First-principles data

RPBE on rescaled r2SCAN geometries run on copper in Fm-3m, Zr-C pair (Zr on Cu's site and interstitial C), periodic simulation cell of 108 sites (remark: not checked against measurements; only an order of magnitude, with no vibrational entropy) finished: equilibrium log₁₀[c_pair/(c1 c2)] in dilute solution at 100 °C (c1 and c2 for unpaired atoms, all concentrations per host atom) = 8.7, equilibrium log₁₀[c_pair/(c1 c2)] in dilute solution at 400 °C (c1 and c2 for unpaired atoms, all concentrations per host atom) = 5.2
r²SCAN run on Al in Fm-3m, Mn-N pair (Mn on Al's site and interstitial N), 108-site supercell (remark: not checked against measurements; may not be converged with the k-mesh; only an order of magnitude, with no vibrational entropy) finished: equilibrium log₁₀[c_pair/(c1 c2)] in dilute solution at 100 °C (c1 and c2 for unpaired atoms, all concentrations per host atom) = 1.8, equilibrium log₁₀[c_pair/(c1 c2)] in dilute solution at 400 °C (c1 and c2 for unpaired atoms, all concentrations per host atom) = 1.5